Compound & Space group & Method & Remark & Alloy formation enthalpy from the Pm-3m parent compounds UO3 and ReO3 [meV atom⁻¹] \\
\hline
U3ReO12 & Im-3m & HISS & doubtful: it includes the strain energy of another functional's geometry & 106.2 \\